{"compound": "gas-phase reaction Al(CH3)2I → Al(CH3)2 + I", "method": "RPBE//PBE0-D3(BJ)", "remark": "not checked against measurements", "reaction enthalpy at 298 K [kJ/mol]": 323.3}
{"compound": "gas-phase reaction WO2F2 → WOF2 + O", "method": "ωB97M(2)//PBE0-D3(BJ)", "remark": "not checked against measurements", "reaction enthalpy at 298 K [kJ/mol]": 686.1}